{"formula": "TaCo2P2", "sg": "#164", "case": "lattice parameters set to ZrCo2P2 values", "xc": "r2SCAN+rVV10", "density of states within about 0.2 eV of the Fermi energy [states/eV per atom]": 0.544}